With WC, we obtain for cubic perovskite BaZrO3 an enthalpy of formation of -3.54 eV per atom. Experimentally, BaZrO3 (Pm-3m) has a formation enthalpy of -1769 kJ/mol (cubic, 298 K).
Calculations on Cd2AsBr (P3m1) with r²SCAN+D3(BJ) (remark: doubtful: it includes the strain energy of another functional's geometry) yield an enthalpy of formation of -0.45 eV per atom.
With SevenNet-0 (machine-learned potential), we obtain for K2PbSiO4 (Pmmm) (remark: doubtful: it includes the strain energy of another functional's geometry) an enthalpy of formation of -1.33 eV per atom.
With r²SCAN, we obtain for WMoSe6 (P4/mmm) an enthalpy of formation of 0.17 eV per atom.